Relaxed structures from a DFT study of Zn on Si's site at the Lomer edge dislocation in Si (Fd-3m)

They can include metastable forms and reference structures, such as a clean host or a free molecule. Learned potentials proposed many of the starting structures, and made any amorphous part.

The defect in the dipole's cell (Si559Zn, charge +2, net moment 0.1 μB), relaxed in r2SCAN:
560
Lattice="19.118 -19.3038 -1.9265 19.1181 19.3038 1.9234 0 0 15.3992" pbc="T T T"
Si 19.207 -17.252 -0.001
Si 21.218 -15.868 -0.003
Si 17.396 -15.838 0.001
Si 15.902 -11.684 -0.004
Si 19.636 -11.74 -0.004
Si 23.471 -11.734 -0.003
Si 12.13 -11.56 -0.002
Si 25.448 -10.371 -0.003
Si 10.196 -10.295 -0.001
Si 14.057 -10.296 -0.003
Si 17.79 -10.319 -0.005
Si 21.556 -10.343 -0.004
Si 8.271 -6.474 0
Si 12.113 -6.474 -0.002
Si 15.825 -6.308 -0.004
Si 19.532 -6.189 -0.005
Si 23.405 -6.159 -0.007
Si 27.353 -6.047 -0.001
Si 31.275 -6.049 0.003
Si 10.193 -5.238 0
Si 6.487 -5.021 0.001
Si 13.899 -5.021 -0.002
Si 17.582 -4.809 -0.004
Si 21.4 -4.8 -0.007
Si 25.295 -4.729 -0.019
Si 33.333 -4.732 -0.015
Si 29.315 -4.638 -0.043
Si 9.002 -1.244 -0.001
Si 11.382 -1.244 0
Si 5.419 -0.763 0.001
Si 14.965 -0.762 -0.002
Si 1.552 -0.706 0.002
Si 18.835 -0.705 -0.003
Si 22.712 -0.662 -0.007
Si 35.916 -0.662 -0.004
Si 26.617 -0.532 -0.03
Si 32.016 -0.532 -0.026
Si 18.845 -18.594 1.922
Si 17.592 -14.486 1.925
Si 21.401 -14.498 1.922
Si 19.538 -13.106 1.923
Si 23.398 -13.136 1.922
Si 15.83 -12.997 1.921
Si 10.193 -9.014 1.924
Si 14.053 -9.011 1.922
Si 17.789 -8.982 1.92
Si 21.557 -8.951 1.92
Si 25.447 -8.941 1.925
Si 29.313 -8.927 1.921
Si 8.259 -7.748 1.926
Si 12.129 -7.748 1.924
Si 15.901 -7.621 1.922
Si 19.633 -7.557 1.92
Si 23.474 -7.564 1.918
Si 27.368 -7.494 1.921
Si 10.192 -3.994 1.924
Si 6.584 -3.721 1.926
Si 13.799 -3.721 1.923
Si 17.381 -3.453 1.92
Si 21.214 -3.429 1.918
Si 25.168 -3.34 1.911
Si 33.461 -3.342 1.915
Si 29.316 -3.116 1.863
Si 8.505 -2.476 1.924
Si 11.879 -2.476 1.925
Si 4.987 -2.094 1.925
Si 15.398 -2.092 1.923
Si 19.2 -2.047 1.922
Si 23.063 -2.015 1.917
Si 35.565 -2.016 1.919
Si 27.058 -1.886 1.891
Si 31.572 -1.886 1.894
Si 7.942 1.897 1.925
Si 12.443 1.897 1.925
Si 3.946 2.022 1.925
Si 16.442 2.021 1.925
Si 20.301 2.05 1.923
Si 24.092 2.102 1.928
Si 34.539 2.104 1.927
Si 27.629 2.469 1.913
Si 31.003 2.469 1.914
Si 10.192 3.114 1.925
Si 6.047 3.345 1.924
Si 14.339 3.344 1.926
Si 18.29 3.434 1.926
Si 22.117 3.464 1.931
Si 25.709 3.716 1.924
Si 32.923 3.716 1.919
Si 29.316 3.989 1.921
Si 8.258 7.484 1.924
Si 12.13 7.483 1.925
Si 16.035 7.567 1.926
Si 19.872 7.562 1.927
Si 23.605 7.619 1.925
Si 27.377 7.743 1.923
Si 10.194 8.926 1.924
Si 14.059 8.931 1.926
Si 17.951 8.958 1.926
Si 21.718 8.983 1.927
Si 25.453 9.008 1.925
Si 23.679 12.995 1.926
Si 16.105 13.142 1.924
Si 19.974 13.112 1.927
Si 18.108 14.502 1.924
Si 21.924 14.492 1.926
Si 19.202 -17.255 3.848
Si 21.214 -15.87 3.846
Si 17.387 -15.847 3.846
Si 15.902 -11.683 3.846
Si 19.638 -11.737 3.846
Si 23.471 -11.735 3.849
Si 12.129 -11.56 3.848
Si 25.448 -10.371 3.85
Si 10.196 -10.294 3.849
Si 14.056 -10.296 3.847
Si 17.79 -10.319 3.845
Si 21.557 -10.341 3.845
Si 12.113 -6.473 3.848
Si 15.826 -6.308 3.846
Si 19.533 -6.189 3.844
Si 23.402 -6.162 3.843
Si 27.354 -6.033 3.837
Si 31.274 -6.034 3.84
Si 10.193 -5.238 3.849
Si 13.9 -5.021 3.848
Si 17.583 -4.809 3.845
Si 21.402 -4.8 3.844
Si 25.294 -4.733 3.84
Si 33.334 -4.735 3.844
Si 29.314 -4.568 3.824
Si 9.001 -1.243 3.849
Si 11.382 -1.244 3.85
Si 14.968 -0.762 3.847
Si 18.842 -0.707 3.846
Si 22.723 -0.668 3.844
Si 35.905 -0.669 3.847
Si 26.671 -0.553 3.834
Si 31.96 -0.554 3.837
Si 7.546 0.548 3.849
Si 12.838 0.548 3.849
Si 3.604 0.669 3.849
Si 16.783 0.669 3.849
Si 20.665 0.709 3.848
Si 24.54 0.764 3.845
Si 34.092 0.765 3.844
Si 28.125 1.242 3.843
Si 30.507 1.242 3.843
Si 10.193 4.574 3.85
Si 6.173 4.742 3.849
Si 25.606 5.016 3.848
Si 33.022 5.017 3.844
Si 29.314 5.232 3.846
Si 8.233 6.038 3.849
Si 27.394 6.469 3.848
Si 31.237 6.469 3.846
Si 25.451 10.292 3.85
Si 16.034 11.737 3.848
Si 12.141 11.808 3.85
Si 18.293 15.872 3.85
Si 20.306 17.256 3.848
Si 8.271 -6.473 3.85
Si 6.486 -5.021 3.851
Si 5.415 -0.764 3.851
Si 1.545 -0.708 3.851
Si 14.214 4.74 3.851
Si 18.106 4.804 3.851
Si 21.917 4.815 3.854
Si 12.154 6.037 3.85
Si 16.108 6.166 3.852
Si 19.971 6.196 3.853
Si 23.681 6.306 3.851
Si 17.951 10.35 3.851
Si 21.718 10.32 3.852
Si 14.061 10.361 3.855
Si 19.874 11.744 3.851
Si 23.606 11.682 3.851
Si 22.122 15.848 3.851
Si 18.845 -18.594 5.773
Si 17.591 -14.487 5.767
Si 21.399 -14.501 5.771
Si 19.537 -13.106 5.768
Si 23.395 -13.139 5.771
Si 15.829 -12.997 5.77
Si 10.193 -9.014 5.774
Si 14.054 -9.011 5.771
Si 17.789 -8.982 5.769
Si 21.558 -8.951 5.77
Si 25.453 -8.93 5.771
Si 29.313 -8.922 5.772
Si 8.259 -7.748 5.775
Si 12.129 -7.748 5.773
Si 15.901 -7.621 5.771
Si 19.634 -7.557 5.77
Si 23.474 -7.563 5.77
Si 27.379 -7.475 5.771
Si 10.192 -3.994 5.774
Si 6.584 -3.721 5.776
Si 13.799 -3.721 5.772
Si 17.382 -3.454 5.77
Si 21.216 -3.431 5.769
Si 25.169 -3.342 5.77
Si 33.46 -3.343 5.774
Si 29.316 -3.111 5.772
Si 8.504 -2.476 5.774
Si 11.879 -2.476 5.775
Si 4.986 -2.094 5.775
Si 15.399 -2.093 5.773
Si 19.202 -2.047 5.772
Si 23.065 -2.017 5.771
Si 35.562 -2.018 5.773
Si 27.065 -1.892 5.771
Si 31.565 -1.893 5.773
Si 7.941 1.897 5.774
Si 12.444 1.896 5.774
Si 3.943 2.021 5.774
Si 16.444 2.02 5.774
Si 20.306 2.048 5.773
Si 24.108 2.089 5.772
Si 34.522 2.091 5.772
Si 27.628 2.47 5.771
Si 31.003 2.47 5.772
Si 10.192 3.113 5.774
Si 6.045 3.344 5.773
Si 14.34 3.343 5.775
Si 18.293 3.432 5.775
Si 22.125 3.455 5.776
Si 25.71 3.717 5.774
Si 32.922 3.718 5.77
Si 29.316 3.988 5.772
Si 8.259 7.485 5.774
Si 12.13 7.484 5.775
Si 16.036 7.567 5.778
Si 19.87 7.564 5.776
Si 23.606 7.619 5.775
Si 27.378 7.743 5.773
Si 10.194 8.929 5.774
Si 14.059 8.931 5.779
Si 17.95 8.959 5.776
Si 21.719 8.983 5.777
Si 25.453 9.008 5.775
Si 23.678 12.995 5.776
Si 16.107 13.139 5.774
Si 19.972 13.112 5.776
Si 18.106 14.502 5.775
Si 21.922 14.492 5.775
Si 19.206 -17.253 7.698
Si 21.217 -15.869 7.696
Si 17.395 -15.838 7.691
Si 15.902 -11.684 7.695
Si 19.636 -11.739 7.694
Si 23.47 -11.735 7.693
Si 12.13 -11.56 7.697
Si 25.447 -10.372 7.692
Si 10.196 -10.295 7.699
Si 14.056 -10.296 7.696
Si 17.789 -10.319 7.694
Si 21.556 -10.343 7.695
Si 8.271 -6.474 7.7
Si 12.113 -6.474 7.698
Si 15.826 -6.308 7.695
Si 19.533 -6.189 7.695
Si 23.402 -6.162 7.697
Si 27.354 -6.033 7.705
Si 31.274 -6.034 7.707
Si 10.193 -5.238 7.699
Si 6.486 -5.022 7.701
Si 13.9 -5.021 7.697
Si 17.583 -4.809 7.696
Si 21.402 -4.8 7.696
Si 25.294 -4.734 7.7
Si 33.334 -4.735 7.704
Si 29.314 -4.568 7.72
Si 9.001 -1.243 7.699
Si 11.382 -1.244 7.699
Si 5.415 -0.764 7.7
Si 14.968 -0.763 7.697
Si 1.545 -0.708 7.701
Si 18.842 -0.708 7.696
Si 22.723 -0.668 7.697
Si 35.905 -0.669 7.7
Si 26.671 -0.553 7.707
Si 31.96 -0.553 7.709
Si 7.546 0.548 7.699
Si 12.838 0.548 7.699
Si 3.604 0.669 7.699
Si 16.783 0.669 7.699
Si 20.664 0.709 7.699
Si 24.539 0.764 7.701
Si 34.092 0.765 7.699
Si 28.125 1.242 7.7
Si 30.507 1.242 7.701
Si 10.193 4.574 7.699
Si 6.172 4.742 7.698
Si 14.214 4.74 7.699
Si 18.107 4.802 7.7
Si 21.917 4.815 7.696
Si 25.606 5.016 7.7
Si 33.022 5.017 7.696
Si 29.314 5.232 7.698
Si 8.233 6.037 7.698
Si 12.154 6.036 7.699
Si 16.11 6.163 7.7
Si 19.971 6.195 7.699
Si 23.681 6.306 7.701
Si 27.394 6.469 7.698
Si 31.237 6.469 7.696
Si 17.95 10.35 7.701
Si 21.717 10.32 7.701
Si 25.451 10.293 7.699
Si 14.055 10.372 7.7
Si 16.034 11.738 7.701
Si 19.873 11.744 7.701
Si 23.606 11.682 7.7
Si 12.129 11.828 7.7
Si 22.12 15.848 7.701
Si 18.291 15.871 7.701
Si 20.304 17.255 7.699
Si 18.851 -18.593 9.623
Si 17.591 -14.487 9.62
Si 21.402 -14.498 9.62
Si 19.537 -13.106 9.62
Si 23.398 -13.135 9.62
Si 15.83 -12.997 9.62
Si 10.193 -9.015 9.623
Si 14.053 -9.012 9.621
Si 17.788 -8.983 9.619
Si 21.556 -8.952 9.62
Si 25.446 -8.942 9.616
Si 29.313 -8.927 9.623
Si 8.259 -7.749 9.625
Si 12.129 -7.748 9.623
Si 15.9 -7.621 9.621
Si 19.633 -7.558 9.62
Si 23.473 -7.565 9.622
Si 27.367 -7.495 9.621
Si 10.192 -3.994 9.624
Si 6.584 -3.721 9.626
Si 13.799 -3.721 9.622
Si 17.381 -3.454 9.62
Si 21.214 -3.43 9.621
Si 25.168 -3.34 9.628
Si 33.461 -3.342 9.633
Si 8.505 -2.476 9.624
Si 11.879 -2.476 9.624
Si 4.987 -2.094 9.625
Si 15.398 -2.092 9.623
Si 19.2 -2.047 9.623
Si 23.063 -2.015 9.625
Si 35.564 -2.016 9.627
Si 7.942 1.897 9.623
Si 12.443 1.896 9.623
Si 3.945 2.021 9.623
Si 16.442 2.021 9.623
Si 20.301 2.05 9.622
Si 24.091 2.102 9.616
Si 34.538 2.104 9.616
Si 27.629 2.469 9.63
Si 31.002 2.469 9.631
Si 10.192 3.114 9.623
Si 6.047 3.345 9.623
Si 14.339 3.343 9.624
Si 18.29 3.433 9.625
Si 22.116 3.464 9.62
Si 25.709 3.716 9.625
Si 32.923 3.716 9.62
Si 29.316 3.988 9.623
Si 8.258 7.485 9.622
Si 12.13 7.484 9.623
Si 16.036 7.567 9.622
Si 19.872 7.562 9.625
Si 23.605 7.619 9.625
Si 27.377 7.743 9.622
Si 10.194 8.929 9.623
Si 14.059 8.931 9.621
Si 17.951 8.958 9.625
Si 21.718 8.983 9.626
Si 25.453 9.008 9.624
Si 23.678 12.995 9.625
Si 16.107 13.139 9.627
Si 19.972 13.112 9.627
Si 18.106 14.502 9.627
Si 21.922 14.492 9.626
Si 29.315 -3.116 9.682
Si 27.058 -1.885 9.65
Si 31.572 -1.886 9.653
Si 19.208 -17.251 11.548
Si 21.219 -15.867 11.545
Si 17.393 -15.84 11.545
Si 15.902 -11.684 11.545
Si 19.636 -11.739 11.545
Si 23.471 -11.735 11.545
Si 12.13 -11.56 11.547
Si 25.448 -10.372 11.545
Si 10.196 -10.295 11.549
Si 14.057 -10.296 11.546
Si 17.79 -10.319 11.544
Si 21.556 -10.343 11.545
Si 8.271 -6.474 11.549
Si 12.113 -6.474 11.548
Si 15.825 -6.308 11.545
Si 19.532 -6.189 11.544
Si 23.404 -6.159 11.546
Si 27.352 -6.048 11.542
Si 31.275 -6.048 11.546
Si 10.193 -5.239 11.549
Si 13.899 -5.021 11.547
Si 17.582 -4.809 11.546
Si 21.4 -4.8 11.547
Si 9.002 -1.244 11.548
Si 11.382 -1.244 11.549
Si 5.418 -0.763 11.55
Si 14.965 -0.762 11.547
Si 18.835 -0.706 11.546
Si 22.711 -0.662 11.548
Si 7.548 0.549 11.549
Si 12.836 0.548 11.549
Si 3.608 0.67 11.549
Si 16.779 0.67 11.549
Si 20.657 0.71 11.548
Si 24.519 0.783 11.537
Si 34.112 0.784 11.536
Si 10.193 4.574 11.548
Si 6.173 4.742 11.547
Si 14.214 4.741 11.549
Si 18.105 4.804 11.549
Si 21.917 4.814 11.549
Si 25.605 5.016 11.549
Si 33.023 5.017 11.546
Si 29.314 5.234 11.547
Si 8.233 6.038 11.547
Si 12.154 6.037 11.548
Si 16.107 6.166 11.549
Si 27.393 6.469 11.548
Si 31.238 6.469 11.545
Si 25.451 10.292 11.549
Si 14.061 10.361 11.546
Si 23.606 11.682 11.55
Si 20.306 17.256 11.55
Si 6.487 -5.022 11.55
Si 25.294 -4.73 11.56
Si 33.333 -4.731 11.564
Si 29.313 -4.638 11.587
Si 1.552 -0.706 11.551
Si 35.915 -0.663 11.551
Si 26.615 -0.531 11.57
Si 32.014 -0.532 11.574
Si 28.121 1.226 11.55
Si 30.51 1.225 11.55
Si 19.971 6.195 11.55
Si 23.681 6.306 11.551
Si 17.951 10.349 11.551
Si 21.718 10.32 11.551
Si 16.034 11.737 11.553
Si 19.874 11.744 11.551
Si 12.14 11.809 11.55
Si 22.122 15.848 11.551
Si 18.293 15.872 11.553
Si 18.852 -18.592 13.472
Si 17.591 -14.487 13.472
Si 21.402 -14.498 13.471
Si 19.537 -13.106 13.47
Si 23.398 -13.136 13.471
Si 15.83 -12.997 13.47
Si 10.193 -9.015 13.473
Si 14.053 -9.012 13.471
Si 17.789 -8.982 13.469
Si 21.557 -8.952 13.47
Si 25.449 -8.939 13.471
Si 29.313 -8.929 13.472
Si 8.259 -7.748 13.475
Si 12.129 -7.748 13.473
Si 15.901 -7.621 13.471
Si 19.633 -7.557 13.469
Si 23.474 -7.565 13.47
Si 27.37 -7.493 13.471
Si 10.192 -3.994 13.474
Si 6.587 -3.722 13.476
Si 13.796 -3.722 13.472
Si 17.372 -3.454 13.469
Si 21.196 -3.427 13.469
Si 25.149 -3.303 13.469
Si 33.481 -3.305 13.474
Zn 29.317 -2.964 13.472
Si 8.506 -2.476 13.474
Si 11.878 -2.476 13.474
Si 4.992 -2.093 13.475
Si 15.393 -2.092 13.472
Si 19.189 -2.046 13.472
Si 23.043 -2.021 13.471
Si 35.585 -2.022 13.473
Si 27.039 -1.876 13.469
Si 31.591 -1.876 13.474
Si 7.943 1.897 13.474
Si 12.442 1.897 13.473
Si 3.946 2.022 13.474
Si 16.441 2.021 13.473
Si 20.3 2.051 13.472
Si 24.093 2.1 13.472
Si 34.537 2.101 13.471
Si 27.632 2.469 13.471
Si 30.999 2.469 13.472
Si 10.192 3.115 13.473
Si 6.047 3.345 13.473
Si 14.339 3.344 13.474
Si 18.289 3.435 13.475
Si 22.119 3.462 13.475
Si 25.711 3.714 13.474
Si 32.921 3.714 13.469
Si 29.316 3.991 13.472
Si 8.258 7.484 13.473
Si 12.13 7.483 13.473
Si 16.035 7.567 13.474
Si 19.872 7.562 13.475
Si 23.605 7.619 13.475
Si 27.377 7.743 13.473
Si 10.194 8.925 13.474
Si 14.059 8.931 13.474
Si 17.951 8.958 13.476
Si 21.718 8.983 13.476
Si 25.453 9.008 13.474
Si 23.679 12.995 13.475
Si 16.105 13.142 13.477
Si 19.974 13.112 13.476
Si 18.108 14.502 13.478
Si 21.924 14.492 13.476
Si 7.548 0.549 15.399
Si 12.836 0.549 15.399
Si 3.608 0.671 15.399
Si 16.779 0.67 15.399
Si 20.658 0.711 15.398
Si 24.52 0.783 15.408
Si 34.113 0.784 15.406
Si 28.122 1.226 15.392
Si 30.511 1.225 15.393
Si 10.193 4.574 15.399
Si 6.173 4.742 15.398
Si 14.214 4.74 15.399
Si 18.105 4.804 15.4
Si 21.918 4.814 15.4
Si 25.605 5.016 15.397
Si 33.023 5.017 15.394
Si 29.314 5.235 15.396
Si 8.232 6.037 15.398
Si 12.154 6.037 15.399
Si 16.108 6.166 15.4
Si 19.971 6.195 15.401
Si 23.681 6.306 15.4
Si 27.393 6.469 15.398
Si 31.238 6.469 15.396
Si 17.951 10.349 15.401
Si 21.718 10.32 15.401
Si 25.451 10.292 15.399
Si 14.059 10.363 15.4
Si 16.034 11.736 15.4
Si 19.874 11.744 15.401
Si 23.606 11.682 15.4
Si 12.138 11.81 15.4
Si 22.13 15.848 15.401
Si 18.311 15.875 15.401
Si 20.318 17.256 15.399
